{"formula": "reaction Ru(acac)3(g) + 6 Al(C2H5)3(g) → RuAl6(s) + 3 CH3CHCHC(CH3)O(g) + 27/2 C2H4(g) + 9/2 C2H6(g) + 3 H2O(g)", "case": "acac: acetylacetonate", "xc": "RPBE//rev-vdW-DF2", "remark": "this method missed its lab check, putting depositions too far uphill", "reaction energy (electronic) [eV]": 2.39, "reaction free energy at 200 °C with each gas at 1 bar [eV]": -9.60, "reaction free energy at 300 °C with each gas at 1 bar [eV]": -11.91, "reaction free energy at 400 °C with each gas at 1 bar [eV]": -14.18}
{"formula": "the reaction Mo((CH3)3CN)2Cl2(g) → Mo(s) + 2 CH3C(CH2)CH3(g) + Cl2(g) + H2(g) + N2(g)", "xc": "RPBE//rev-vdW-DF2", "remark": "this method missed its lab check, putting depositions too far uphill", "reaction energy (electronic) [eV]": 3.94, "reaction free energy at 200 °C with each gas at 1 bar [eV]": 0.72, "reaction free energy at 300 °C with each gas at 1 bar [eV]": 0.14, "reaction free energy at 400 °C with each gas at 1 bar [eV]": -0.44}
{"formula": "reaction RhH(CO)4(g) + 9/4 O2(g) → Rh(s) + 4 CO2(g) + 1/2 H2O(g)", "xc": "RPBE//rev-vdW-DF2", "remark": "this method missed its lab check, putting depositions too far uphill", "reaction energy (electronic) [eV]": -11.22, "reaction free energy at 200 °C with each gas at 1 bar [eV]": -11.34, "reaction free energy at 300 °C with each gas at 1 bar [eV]": -11.41, "reaction free energy at 400 °C with each gas at 1 bar [eV]": -11.47}
{"formula": "the reaction IrH(PF3)4(g) + 6 H2(g) + 11/3 NH3(g) → Ir(s) + 11/6 N2(g) + 4 PH3(g) + 12 HF(g)", "xc": "r2SCAN+rVV10//rev-vdW-DF2", "remark": "this method missed its lab check, putting depositions too far uphill", "reaction energy (electronic) [eV]": 12.27, "reaction free energy at 200 °C with each gas at 1 bar [eV]": 6.28, "reaction free energy at 300 °C with each gas at 1 bar [eV]": 5.11, "reaction free energy at 400 °C with each gas at 1 bar [eV]": 3.95}
{"formula": "reaction 2 Ni(tmeda)Cl2(g) + 8/7 SiH3CH3(g) → Ni2Si(s) + 2 tmeda(g) + 1/7 SiCl4(g) + 8/7 CH3(g) + 24/7 HCl(g)", "case": "tmeda: tetramethylethylenediamine", "xc": "r2SCAN+rVV10//rev-vdW-DF2", "remark": "this method missed its lab check, putting depositions too far uphill", "reaction energy (electronic) [eV]": 2.95, "reaction free energy at 200 °C with each gas at 1 bar [eV]": -0.09, "reaction free energy at 300 °C with each gas at 1 bar [eV]": -0.64, "reaction free energy at 400 °C with each gas at 1 bar [eV]": -1.20}
{"formula": "the reaction RuCp2(g) + 2 HCHO(g) → Ru(s) + 5 C2H2(g) + 2 CO(g) + 2 H2(g)", "xc": "RPBE//rev-vdW-DF2", "remark": "this method missed its lab check, putting depositions too far uphill", "reaction energy (electronic) [eV]": 10.38, "reaction free energy at 200 °C with each gas at 1 bar [eV]": 5.03, "reaction free energy at 300 °C with each gas at 1 bar [eV]": 4.07, "reaction free energy at 400 °C with each gas at 1 bar [eV]": 3.11}
{"formula": "the reaction NbCl5(g) + 13/2 SiH2I2(g) → NbSi2(s) + 5/4 SiCl4(g) + 13/4 SiI4(g) + 13/2 H2(g)", "xc": "RPBE//rev-vdW-DF2", "remark": "this method missed its lab check, putting depositions too far uphill", "reaction energy (electronic) [eV]": -1.32, "reaction free energy at 200 °C with each gas at 1 bar [eV]": -2.51, "reaction free energy at 300 °C with each gas at 1 bar [eV]": -2.72, "reaction free energy at 400 °C with each gas at 1 bar [eV]": -2.94}
{"formula": "reaction 4 PtSi(s) + PtCl2(CO)2(g) → 5/2 Pt2Si(s) + SiO2(s) + 2 C(s) + 1/2 SiCl4(g)", "xc": "RPBE//rev-vdW-DF2", "remark": "this method missed its lab check, putting depositions too far uphill", "reaction energy (electronic) [eV]": -6.26, "reaction free energy at 200 °C with each gas at 1 bar [eV]": -5.24, "reaction free energy at 300 °C with each gas at 1 bar [eV]": -5.05, "reaction free energy at 400 °C with each gas at 1 bar [eV]": -4.85}
{"formula": "reaction Ti(N(CH3)2)4(g) + 3 Al(CH3)3(g) → Al3Ti(s) + 4 CH3NCH2(g) + 5/2 C2H6(g) + 4 CH4(g)", "xc": "rev-vdW-DF2", "remark": "this method missed its lab check, putting depositions too far uphill", "reaction energy (electronic) [eV]": 0.77, "reaction free energy at 200 °C with each gas at 1 bar [eV]": -2.62, "reaction free energy at 300 °C with each gas at 1 bar [eV]": -3.30, "reaction free energy at 400 °C with each gas at 1 bar [eV]": -3.95}
{"formula": "reaction 2 RuCp2(g) + 9 SiH2Cl2(g) → Ru2Si3(s) + 4 CpH(g) + 6 SiHCl3(g) + 4 H2(g)", "xc": "rev-vdW-DF2", "remark": "this method missed its lab check, putting depositions too far uphill", "reaction energy (electronic) [eV]": -3.74, "reaction free energy at 200 °C with each gas at 1 bar [eV]": -5.31, "reaction free energy at 300 °C with each gas at 1 bar [eV]": -5.65, "reaction free energy at 400 °C with each gas at 1 bar [eV]": -5.98}
{"formula": "reaction MoO2Br2(g) + 5/3 Si3H8(g) → MoSi2(s) + SiBr2(g) + 2 SiO(g) + 20/3 H2(g)", "xc": "r2SCAN+rVV10//rev-vdW-DF2", "remark": "this method missed its lab check, putting depositions too far uphill", "reaction energy (electronic) [eV]": 1.88, "reaction free energy at 200 °C with each gas at 1 bar [eV]": -2.21, "reaction free energy at 300 °C with each gas at 1 bar [eV]": -2.98, "reaction free energy at 400 °C with each gas at 1 bar [eV]": -3.75}
{"formula": "reaction Ru(acac)3(g) + SiCl4(g) + 25/2 H2(g) → RuSi(s) + 15/2 C2H4(g) + 4 HCl(g) + 6 H2O(g)", "case": "acac: acetylacetonate", "xc": "optB88-vdW//rev-vdW-DF2", "remark": "this method missed its lab check, putting depositions too far uphill", "reaction energy (electronic) [eV]": 3.06, "reaction free energy at 200 °C with each gas at 1 bar [eV]": 0.52, "reaction free energy at 300 °C with each gas at 1 bar [eV]": -0.26, "reaction free energy at 400 °C with each gas at 1 bar [eV]": -1.00}